Crystal & Symmetry & Case & Functional & Result \\
\hline
BaCdAl & I4/mmm & at the lattice parameters of BaMgAl & DFT-PBEsol & DOS near EF (about ±0.2 eV) 0.642 states/eV per atom \\
ZrZnGa & F-43m & on the lattice of ZrCuGa & DFT-r2SCAN & DOS near EF (about ±0.2 eV) 0.466 states/eV per atom; avg. Fermi velocity vF 5.443 10⁵ m/s; Drude plasma energy ħω_p averaged over directions 4.591 eV; orientationally averaged ρλ figure of merit 13.04 10⁻¹⁶ Ω m² \\